Calculated properties

TaW₈Mo₃ (space group C2/m, #12), neutral tungsten antisite on the molybdenum site (W_Mo) (next to 1 Mo and 7 W), 36-atom host supercell, chemical potentials taken from the elemental phases by r2SCAN meta-GGA -> formation energy -0.03 eV
In2CoNiSb2, (11-20) film, about 9 Å thick ({110} on the underlying cubic axes), with Ag for the outermost Co by r2SCAN meta-GGA -> density of states within about 0.2 eV of the Fermi level 0.348 states/eV per atom
BaZnAlSi2 (space group I-4m2), (100) surface, 8.9 Å film by HSE06 hybrid DFT -> calculated band gap 0.00 eV
In₂GaAlP₄ (space group Pc, #7), neutral phosphorus vacancy (V_P) (next to 1 Ga and 3 In), supercell of 32 atoms by r2SCAN meta-GGA -> calculated widest gap near the Fermi level 0.918 eV, calculated gap between filled and empty levels 0.000 eV; vs lab value: undoped Al0.25Ga0.25In0.5P (alloy, F-43m): band gap 2.25 eV (disordered alloy, at direct-indirect crossover composition)
IrNi₆CuAg₄ (space group Imm2, #44) by r2SCAN meta-GGA -> density of states within about 0.4 eV of the Fermi level 0.929 states/eV per atom, spin polarisation near the Fermi level -55.12 %, largest spin moment on one atom 0.860 μB
HfZrGe₂ (space group Pmc2₁, #26), lead atom occupying a germanium lattice site (Pb_Ge) (next to 2 Ge, 4 Hf and 3 Zr), 1 in every 16 substituted by r²SCAN+SOC (remark: doubtful: it includes the strain energy of another functional's geometry) -> substitution energy 1.99 eV
Sc₄CoNi₃ (110) surface (space group P4/mmm, #123), film thickness 11.0 Å by BEEF-vdW -> largest spin moment on one atom 0.003 μB
L10 VRh, manganese atom occupying a vanadium lattice site (Mn_V), 1 in every 16 substituted by SOGGA -> density of states within about 0.4 eV of the Fermi level 1.024 states/eV per atom